r2SCAN+rVV10 run on hydroxylated alpha-phase Al₂O₃ (0001) with 15.3 × 10¹⁴ bridging OH groups per cm², surface O atom (bonded to H and 2 Al, and to Al of the adsorbate; donating an H bond to O; 0.1 Å above the adsorbate-free surface's top heavy atom) beside the adsorbed product of the step O-AlEt2* + H2O2 → O-AlEt(OEt)* + H2O (earlier: AlEt3 monomer binds at O-H and loses Et as C2H6), coverage = 0.73/nm2 (remark: the product may have lower forms) finished: bond length O-H = 1.00 Å, shortest bond length O-Al = 1.89 Å, longest bond length O-Al = 2.22 Å, bond length O-Al (to the adsorbate) = 1.86 Å, hydrogen-bond length from H to its acceptor (donated to O) = 1.78 Å
r2SCAN+rVV10 run on hydroxylated wz-ZnO(0001) (5.6 μ-OH nm⁻²), surface O atom (bonded to H and Zn, and to Ga of the adsorbate; 0.5 Å above the adsorbate-free surface's top heavy atom) beside the adsorbed product of the step O-GaMe2* + H2O → O-GaMe(OH)* + CH4 (earlier: GaMe3 binds at O-H and loses Me as CH4), coverage = 0.92/nm2 (remark: the slab has an unscreened polarization field; the product may have lower forms) finished: bond length O-H = 0.96 Å, bond length O-Zn = 2.01 Å, bond length O-Ga (to the adsorbate) = 1.95 Å